DFT results

| Formula | Space group | System | Functional | Remark | Result |
|---|---|---|---|---|---|
| third transition state in the aqueous cleavage of the Si-Si bond of Si(GeH3)2(OH)-SiH3 (a cluster model of SiGe) by OH⁻ | - | 3 further explicit waters, etchant at 1 mol/L, associative path; at this point: H transfer | ωB97M-V/SMD//B3LYP-D4 | - | central Si atomic charge (IAO) 1.14 e; IAO partial charge of the leaving silicon atom -0.05 e |
| the gas-phase dissociative electron attachment e⁻ + CH2C≡CH → CH2C + CH⁻ | - | parent molecule: propargyl radical | B2GP-PLYP-D3(BJ)//ωB97X-D3(BJ) | not checked against measurements | thermodynamic threshold (T = 0 K) 5.64 eV |
| ferroelectric orthorhombic (Pca2_1) Hf₀.₅Zr₀.₅O₂ with 1.56% uncompensated oxygen vacancies (per O site) | - | zero external stress, single Hf₁₆Zr₁₆O₆₃ SQS cell, lowest-lying free (unconstrained) switching path found, 32-f.u. cell | r²SCAN+rVV10 | not checked against measurements; the saddle is unconfirmed; a path that begins at a vacancy wasn't tried | transition-state energy for polarization switching, relative to the initial polar state 55.0 meV per formula unit |
| bilayer of H-WSTe (S-W-Te from the bottom) on WSe2 in AbA BcB stacking | - | stacking written from the bottom layer up, anion sites capitalized, lattice mismatch fully accommodated by strain | optB86b-vdW | not checked against measurements | calculated energy band gap 0.61 eV |
| MoS₂ monolayer with an Cl adatom density of 2.9 nm⁻² | - | reaction Cl(g) → Cl(surface), 1.40 nm^2 surface supercell | rev-vdW-DF2//r²SCAN+rVV10 | not checked against measurements; a rebuilt layer, which a real surface needn't reach; this coverage is unstable against its neighbours, or a lower structure was missed | ΔEr averaged over coverage from 0 to this value -0.88 eV |
| wurtzite AlN | P63mc | C on N's site next to Si on Al's site, in its lowest form at each charge | DD-r²SCAN | the pair may not be bound; not checked against measurements | lowest principal value of the elastic dipole tensor for q = +2, EF = E_VBM (positive = expansive) -6.2 eV; elastic dipole P_mid (intermediate eigenvalue, positive for outward expansion of the crystal), charge +2, EF = VBM 0.5 eV; elastic dipole tensor, max. principal value (q = +2, EF at VBM, > 0 for expansion) 13.1 eV |
| zinc(II) oxide (ZnO) | - | Mn substitutional on Zn, charge +2, spin 3/2, about Cs symmetry, nucleus: Mn with 4 O at 1.77 to 1.82 Å, part of the defect and with the most spin | PBEsol on HSE06 geometries | - | Voronoi spin population of the atom 2.622 electrons |
| Ti₂GaC MAX phase | P6₃/mmc, #194 | crystal structure from r2SCAN | DFT-r2SCAN | - | G/A (ballistic) across (0001) 0.186 ×10¹⁵ S/m²; G/A (ballistic) across (101̄0) 0.539 ×10¹⁵ S/m²; G/A (ballistic) across (112̄0) 0.514 ×10¹⁵ S/m²; G/A (ballistic) across (101̄1) 0.532 ×10¹⁵ S/m² |
| diamond cubic Si | Fd-3m | Au on Si's site next to N on Si's site, charge -1, Cs symmetry, local vibrational mode: the 2nd highest of 2 | DFT-r2SCAN | - | vibrational frequency in the harmonic approximation 655 1/cm; ω_harm (64-site cell, 1 k-point) 631 1/cm; ν̃_harm (¹⁴N → ¹⁵N at the defect's N) 638 1/cm; harmonic frequency with one ²⁸Si atom 1.84 Å from the defect's N replaced by ³⁰Si 653 1/cm |
| SiI4 adsorbed on α-cristobalite SiO2(101) with 4.9 single silanols per nm² | - | coverage 0.61 per nm², intact | RPBE-D3//r²SCAN+rVV10 | the same calculation in r2SCAN+rVV10 missed its lab check | E_ads (negative for stable adsorption) -0.59 eV |
| polar orthorhombic (Pca21) ZrO2 with Gd on 12.5% of the cation sites and compensating vacancies on 3.12% of the O sites | - | (001) film at 0% biaxial strain, one quasi-random Zr28Gd4O62 cell | r²SCAN+rVV10 | a more distorted form of the stress-free polar phase is lower | crystal density 6.200 g cm⁻³; effective infrared-active mode frequency 281 1/cm |
| lone Pd adatom on a suspended h-BN sheet, one layer thick, with a tetravacancy of one N and its three neighbours, its 6 edge atoms replaced by O | - | at the top of the penetration barrier | r²SCAN+rVV10 | - | d⊥ from the sheet mid-plane 0.00 Å; Bader charge on the Pd atom 0.05 e; local magnetic moment on the Pd atom from Hirshfeld partitioning 0.00 μB; net spin moment 0 μB; shortest Pd–O interatomic distance 2.57 Å; shortest Pd–B interatomic distance 2.94 Å |